crystal  space group  theory  remark  result
Ir-Zn-Al-Ga compound Ir6Zn3AlGa2  #71  SevenNet-l3i5 (machine-learned potential)  -  arithmetic mean of the Voigt and Reuss shear moduli 46.01 GPa; Young's modulus E in the Hill approximation 128.4 GPa; largest normal-mode wavenumber at the simulation cell's Brillouin-zone center 298.0 cm^-1; ΔE_mix vs. Fm-3m Ir2ZnGa and Fm-3m Ir2ZnAl -2.679 meV per atom; Poisson's ratio (Voigt–Reuss–Hill average) 0.395; longitudinal wave velocity of the polycrystalline aggregate 4.208 km s⁻¹
Ge8S3SeTe4  #166  GGA-PBEsol  -  arithmetic mean of the Voigt and Reuss shear moduli 44.81 GPa; Young's modulus E in the Hill approximation 108.3 GPa; C11 119.6 GPa; C12 27.85 GPa; C13 41.62 GPa; C33 96.49 GPa
In3GaS3Se3  #146  SevenNet-l3i5 (machine-learned potential)  -  arithmetic mean of the Voigt and Reuss shear moduli 10.93 GPa; Young's modulus E in the Hill approximation 30.97 GPa; C11 94.22 GPa; C12 65.47 GPa; C13 40.56 GPa; C33 84.99 GPa
Hf2OSe  #194  SevenNet-0 (machine-learned potential)  doubtful: it relaxed to a cell whose proportions differ from the given one's by over 8%  arithmetic mean of the Voigt and Reuss shear moduli 66.25 GPa; Young's modulus E in the Hill approximation 177.1 GPa; C11 236.0 GPa; C12 98.34 GPa; C13 183.3 GPa; C33 363.4 GPa
RbNaTeI6  #149  GGA-PBEsol  -  arithmetic mean of the Voigt and Reuss shear moduli 2.02 GPa; Young's modulus E in the Hill approximation 5.51 GPa; C11 12.74 GPa; C12 8.73 GPa; C13 5.70 GPa
HfTiZr2S6Se2  #8  MACE-MPA-0+D3(BJ) (machine-learned potential)  -  arithmetic mean of the Voigt and Reuss shear moduli 24.25 GPa; Young's modulus E in the Hill approximation 60.50 GPa; largest normal-mode wavenumber at the simulation cell's Brillouin-zone center 324.4 cm^-1; Poisson's ratio (Voigt–Reuss–Hill average) 0.247
CsRbK2OI2  #107  GGA-PBEsol  -  arithmetic mean of the Voigt and Reuss shear moduli 5.57 GPa; Young's modulus E in the Hill approximation 14.66 GPa; C11 28.39 GPa; C12 10.58 GPa; C13 5.10 GPa
Ca-Zn-Ga-Al compound Ca2ZnGa3Al4  #115  PET-OMAD-S (machine-learned potential)  -  arithmetic mean of the Voigt and Reuss shear moduli 21.54 GPa; Young's modulus E in the Hill approximation 57.54 GPa; C11 79.70 GPa; C12 48.61 GPa; C13 38.02 GPa; C33 120.7 GPa